ordered Cd$_{0.5}$Zn$_{0.5}$In$_{2}$Se$_{2}$S$_{2}$ [F$\bar{4}$3m] by r2SCAN meta-GGA -> electronic permittivity by r2SCAN 7.26
MgAl$_{2}$N$_{2}$ [R$\bar{3}$m], neutral vacant N site (Va$_\text{N}$), μ_N at the N-rich limit by r2SCAN meta-GGA -> formation energy 4.5 eV
Ta4HgTe2 [I4/mmm] by r2SCAN meta-GGA -> volume 23 Å³ per atom
jervisite (NaScSi$_{2}$O$_{6}$), (11$\bar{1}$)-oriented surface by r2SCAN meta-GGA -> surface energy 1.0 J/m²
La$_{3}$BiS$_{2}$ [P$\bar{3}$m1] by r2SCAN+rVV10 -> bulk modulus 73 GPa
GaSnS$_{3}$Cl (0001) [R$\bar{3}$] by band alignment in G0W0 (on r2SCAN's bands) -> ionisation energy by G0W0 at the most stable face 8.95 eV, electron affinity by G0W0 5.92 eV
ScZr$_{4}$Co$_{2}$Ni$_{3}$Sn$_{5}$ [C2] by r2SCAN meta-GGA -> density 7.43 g/cm³, energy above competing phases 51 meV/atom, cohesive energy 5.01 eV/atom, states at Fermi level 0.51 per eV per atom
PrCoB$_{4}$ [I4/mmm] by r2SCAN meta-GGA -> density 6.32 g/cm³, energy above competing phases 31 meV/atom, states at Fermi level 0.16 per eV per atom
As2S9 [R32] by r2SCAN meta-GGA -> electronic permittivity by r2SCAN 3.24
Th2Cu3Ag [P6/mmm] by r2SCAN meta-GGA -> magnetic moment 0.0 μB per atom
tetragonal HfO$_{2}$ (101) by r2SCAN meta-GGA -> ionization energy 7.3 eV
ordered TaGa$_{2.5}$Al$_{0.5}$ (114) [I$\bar{4}$m2] by r2SCAN meta-GGA (remark: on (114), C next to Ta, H to Al and Ta) -> energy of CH4's fragments side by side in r2SCAN 0.60 eV
Ca(BF$_{4}$)$_{2}$ [I$\bar{4}$m2] by PBE0 -> formation energy -3.4 eV per atom
Fe$_{4}$BAs$_{2}$ [I4/mcm] by a learned potential, on slabs that it relaxed and DFT didn't -> mean surface energy of the equilibrium shape, from slabs that a learned potential relaxed and DFT didn't 1.23 J/m², share of the equilibrium shape on its main form of face, from slabs that a learned potential relaxed and DFT didn't 63 %, flatness of the equilibrium shape, from slabs that a learned potential relaxed and DFT didn't 1, elongation of the equilibrium shape, from slabs that a learned potential relaxed and DFT didn't 1.5, sphericity of the equilibrium shape, from slabs that a learned potential relaxed and DFT didn't 0.87
Cu$_{2}$ZnSiTe$_{4}$ [I$\bar{4}$], H at an interstitial site (H$_\text{i}$) by the study of a defect in HSE06 (with r2SCAN's lattice and size correction) -> defect's donor level by HSE06, below the conduction-band bottom 0.97 eV, defect's acceptor level by HSE06, above the valence-band top 0.45 eV, defect's deepest level by HSE06, from the nearer band edge 0.45 eV, formation energy of interstitial H⁺ at the valence-band top, from H2 gas, by HSE06 1.49 eV
Ge$_{3}$MoTe$_{3}$O$_{2}$F$_{16}$ [C2] by r2SCAN+rVV10 -> magnetic moment 0.0 μB per atom